DFT results

Formula; Space group; Case; Method; Remark; Result
SiC; P63mc; slip by 1/3[1-100] on (0001), 6H polytype, in the glide set, under 3% tensile strain along the plane's normal, counting the work against that constant stress; LDA on r2SCAN geometries; not checked against measurements; "γ_usf with in-plane atomic positions held fixed and relaxation along the plane normal 2857 mJ/m²; γ-surface energy at the full slip vector, atoms relaxed only perpendicular to the slip plane 2.8 mJ/m²"
hexagonal cadmium sulphide (CdS); P63mc, No. 186; 1/3[1-100](0001) slip, glide-set plane; PBEsol on r2SCAN geometries; not checked against measurements; "γ_usf with in-plane atomic positions held fixed and relaxation along the plane normal 640 mJ/m²; γ-surface energy at the full slip vector, atoms relaxed only perpendicular to the slip plane 11.7 mJ/m²"
GaP; F-43m; slip by 1/2[1-10] on (111), in the shuffle set, under 3% tensile strain along the plane's normal, counting the work against that constant stress; PBEsol on r2SCAN geometries; not checked against measurements; γ_usf with in-plane atomic positions held fixed and relaxation along the plane normal 1361 mJ/m²
ZnTe; F-43m; slip by 1/2[1-10] on (110); HSE06 on r2SCAN geometries; not checked against measurements; γ_usf with in-plane atomic positions held fixed and relaxation along the plane normal 830 mJ/m²
AlAs; F-43m; slip by 1/6[11-2] on (111), in the glide set, with 10×10²⁰ free electrons per cm³; PBEsol on r2SCAN geometries; not checked against measurements; "γ_usf with in-plane atomic positions held fixed and relaxation along the plane normal 1278 mJ/m²; γ-surface energy at the full slip vector, atoms relaxed only perpendicular to the slip plane 45.2 mJ/m²"
cubic carbon (C); Fd-3m, No. 227; 1/2[110](001) slip, interlayer distance across the slip plane: 0.89 Å; r2SCAN; not checked against measurements; "γ_usf with in-plane atomic positions held fixed and relaxation along the plane normal 15858 mJ/m²; normalized displacement at the GSFE curve maximum, with atoms relaxed only normal to the fault plane 0.5; maximum restoring stress, relaxation along the plane normal only 271.34 GPa"
CdTe; F-43m; slip by 1/2[1-10] on (111), in the shuffle set, with 2×10²⁰ free holes per cm³; LDA on r2SCAN geometries; not checked against measurements; γ_usf with in-plane atomic positions held fixed and relaxation along the plane normal 485 mJ/m²
hexagonal beryllium (Be); P63/mmc, No. 194; 1/3[2-1-10](0001) slip; r2SCAN; not checked against measurements; "γ_usf with in-plane atomic positions held fixed and relaxation along the plane normal 1675 mJ/m²; normalized displacement at the GSFE curve maximum, with atoms relaxed only normal to the fault plane 0.5; maximum restoring stress, relaxation along the plane normal only 24.66 GPa"
cubic magnesia (MgO); Fm-3m, No. 225; 1/2[110](001) slip, interlayer distance across the slip plane: 2.10 Å; LDA on r2SCAN geometries; not checked against measurements; γ_usf with in-plane atomic positions held fixed and relaxation along the plane normal 2112 mJ/m²
cubic zirconium mononitride (ZrN); Fm-3m, No. 225; 1/2[1-10](110) slip, ε_zz = +3% (z ∥ plane normal), enthalpy at the corresponding fixed σ_zz; RPBE on r2SCAN geometries; not checked against measurements; γ_usf with in-plane atomic positions held fixed and relaxation along the plane normal 764 mJ/m²
hexagonal indium(III) nitride (InN); P63mc, No. 186; 1/3[-12-10](10-10) slip, slip plane in the smaller of the interplanar spacings, 1.02 Å; HSE06 on r2SCAN geometries; not checked against measurements; γ_usf with in-plane atomic positions held fixed and relaxation along the plane normal 2372 mJ/m²
TiN; Fm-3m; slip by 1/2[1-10] on (110), under 3% compressive strain along the plane's normal, counting the work against that constant stress; r2SCAN; not checked against measurements; "γ_usf with in-plane atomic positions held fixed and relaxation along the plane normal 2122 mJ/m²; normalized displacement at the GSFE curve maximum, with atoms relaxed only normal to the fault plane 0.5; maximum restoring stress, relaxation along the plane normal only 31.60 GPa"
hexagonal zinc(II) oxide (ZnO); P63mc, No. 186; 1/3[1-100](0001) slip, glide-set plane; LDA on r2SCAN geometries; not checked against measurements; "γ_usf with in-plane atomic positions held fixed and relaxation along the plane normal 1062 mJ/m²; γ-surface energy at the full slip vector, atoms relaxed only perpendicular to the slip plane 52.6 mJ/m²"
BAs; F-43m; slip by 1/2[1-10] on (111), in the shuffle set, with 10×10²⁰ free electrons per cm³; PBEsol on r2SCAN geometries; not checked against measurements; unstable stacking fault energy γ_usf with in-plane relaxation also allowed 2330 mJ/m²
cubic gallium antimonide (GaSb); F-43m, No. 216; 1/6[11-2](111) slip, glide set, n = 2×10²⁰ cm⁻³; HSE06 on r2SCAN geometries; "not checked against measurements; the cell has little or no gap"; "γ_usf with in-plane atomic positions held fixed and relaxation along the plane normal 1149 mJ/m²; γ-surface energy at the full slip vector, atoms relaxed only perpendicular to the slip plane 44.9 mJ/m²"
cubic rhodium metal (Rh); Fm-3m, No. 225; 1/2[110](001) slip; LDA on r2SCAN geometries; not checked against measurements; γ_usf with in-plane atomic positions held fixed and relaxation along the plane normal 1229 mJ/m²
orthorhombic titanium disilicide (TiSi2); Fddd, No. 70; shear displacement by [010] across the (001) plane, interplanar spacing at the slip plane 2.13 Å, lattice parameters b < a < c; RPBE on r2SCAN geometries; not checked against measurements; γ_usf with in-plane atomic positions held fixed and relaxation along the plane normal 1839 mJ/m²
cubic indium(III) arsenide (InAs); F-43m, No. 216; 1/2[1-10](111) slip, shuffle set, free-electron concentration of 2×10²⁰ cm⁻³; LDA on r2SCAN geometries; not checked against measurements; γ_usf with in-plane atomic positions held fixed and relaxation along the plane normal 752 mJ/m²
cubic zinc sulphide (ZnS); F-43m, No. 216; 1/2[1-10](111) slip, shuffle set, 2% biaxial compressive strain in the slip plane; HSE06 on r2SCAN geometries; not checked against measurements; γ_usf with in-plane atomic positions held fixed and relaxation along the plane normal 914 mJ/m²
hexagonal gallium(III) nitride (GaN); P63mc, No. 186; 1/3[1-100](0001) slip, glide set, 2% biaxial tensile strain in the slip plane; PBEsol on r2SCAN geometries; not checked against measurements; "γ_usf with in-plane atomic positions held fixed and relaxation along the plane normal 1645 mJ/m²; γ-surface energy at the full slip vector, atoms relaxed only perpendicular to the slip plane 51.2 mJ/m²"
cubic silicon (Si); Fd-3m, No. 227; 1/2[1-10](111) slip, shuffle set, free-hole concentration of 10×10²⁰ cm⁻³; HSE06 on r2SCAN geometries; "not checked against measurements; the cell has little or no gap"; unstable stacking fault energy γ_usf with in-plane relaxation also allowed 1743 mJ/m²
cubic aluminum (Al); Fm-3m, No. 225; 1/6[11-2](111) slip, ε_zz = +3% (z ∥ plane normal), enthalpy at the corresponding fixed σ_zz; LDA on r2SCAN geometries; not checked against measurements; "γ_usf with in-plane atomic positions held fixed and relaxation along the plane normal 132 mJ/m²; γ-surface energy at the full slip vector, atoms relaxed only perpendicular to the slip plane 107 mJ/m²"
NiAl; Pm-3m; slip by 1/2[1-11] on (110); r2SCAN; not checked against measurements; "unstable stacking fault energy γ_usf with in-plane relaxation also allowed 811 mJ/m²; position of the unstable stacking fault as a fraction of the slip vector (normal and lateral relaxation) 0.47"
hexagonal titanium (Ti); P63/mmc, No. 194; 1/3[-12-10](10-10) slip, ε_zz = +3% (z ∥ plane normal), enthalpy at the corresponding fixed σ_zz; PBEsol on r2SCAN geometries; "not checked against measurements; the true top may lie between two points"; γ_usf with in-plane atomic positions held fixed and relaxation along the plane normal 189 mJ/m²